{"formula": "zinc-blende indium(III) phosphide", "sg": "F4̄3m, No. 216", "case": "Mg dopant on an In site next to an O dopant on a P site", "xc": "HSE06 hybrid DFT", "complex binding energy for Mg(In) (q = -1) + O(P) (q = +1) -> (Mg(In)-O(P)) (q = 0) (positive means attraction) [eV]": 0.91}
{"formula": "Ag2CdSnS4", "sg": "I-42m", "case": "interstitial H, in the growth that favours it most", "xc": "r2SCAN+rVV10 with HSE06 band edges", "defect formation energy at the valence band maximum (q = +1) [eV]": 0.38, "defect formation energy at the valence band maximum (q = -1) [eV]": 2.71}
{"formula": "Sr2Zr3O8", "sg": "C2/m", "case": "Ni on Zr's site, site 4h at 0 0.26 0.5", "xc": "r2SCAN with HSE06 band edges", "remark": "further charges may be stable", "emission linewidth at 300 K for electron capture by the -1 charge state [eV]": 0.75}
{"formula": "NbNi₄P₁₆", "sg": "C2/c, No. 15", "case": "(100)-oriented surface, terminated by 2 P over P", "xc": "r2SCAN meta-GGA", "E_vac − E_F [eV]": 5.4}
{"formula": "lead tetraborate (PbB₄O₇)", "sg": "Pmn2₁, No. 31", "case": "vacancy on the Pb sublattice", "xc": "r2SCAN with HSE06 band edges", "(-1/-2) level relative to the valence band maximum [eV]": 1.24, "(-1/-2) level's depth below the conduction band minimum [eV]": 4.39}
{"formula": "Sc₂Mo₃Ge₄", "sg": "Pnma, No. 62", "case": "(010)-oriented surface, terminated by Ge over Sc", "xc": "r2SCAN meta-GGA", "mean tensile surface stress (τ_11 + τ_22)/2 [N/m]": 3.2}
{"formula": "ilmenite-type magnesium metagermanate", "case": "H interstitial defect", "xc": "DD-RSH-CAM", "(+1/-1) level relative to the valence band maximum [eV]": 6.63, "(+1/-1) level's depth below the conduction band minimum [eV]": 1.05}
{"formula": "CdGeAsP", "sg": "I2₁2₁2₁, No. 24", "case": "O dopant on a P site", "xc": "HSE06 hybrid DFT", "(+1/-1) level relative to the valence band maximum [eV]": 0.83, "(+1/-1) level's depth below the conduction band minimum [eV]": 0.22}
{"formula": "beta-SrCN2", "sg": "R-3m", "case": "interstitial Sr", "xc": "HSE06 hybrid DFT", "remark": "further charges may be stable", "(+2/+1) level relative to the valence band maximum [eV]": 2.32, "(+2/+1) level's depth below the conduction band minimum [eV]": 2.07, "(+1/0) level relative to the valence band maximum [eV]": 3.64, "(+1/0) level's depth below the conduction band minimum [eV]": 0.74}
{"formula": "Ba₃GeO₅", "sg": "P4/ncc, No. 130", "case": "(001)-oriented surface, terminated by half a layer of Ba over O, from the bulk band edges", "xc": "r2SCAN meta-GGA", "EA [eV]": -1.9}
{"formula": "Ge₂ON₂", "sg": "Cmc2₁, No. 36", "case": "Er dopant on a Ge site", "xc": "r2SCAN with HSE06 band edges", "remark": "further charges may be stable", "ZPL energy for electron capture by the 0 charge state [eV]": 3.00, "structural relaxation energy after a defect of charge 0 captures an electron [eV]": 0.87, "⟨ħω⟩ (e⁻ capture, initial q = 0) [meV]": 56, "lower bound on the Huang–Rhys factor S for electron capture in charge state 0": 15.4, "classical barrier for nonradiative electron capture in the 0 charge state [eV]": 1.31, "PL band maximum ħω_max for radiative capture of a CBM electron in charge state 0 [eV]": 2.13}
{"formula": "Sb₂Br₉", "sg": "P3̄m1, No. 164", "xc": "r2SCAN+rVV10", "lattice strain on going from bulk to free-standing monolayer [%]": 0.0, "interlayer spacing in the crystal [angstrom]": 9.21, "minimum interatomic separation between neighbouring layers [angstrom]": 3.80}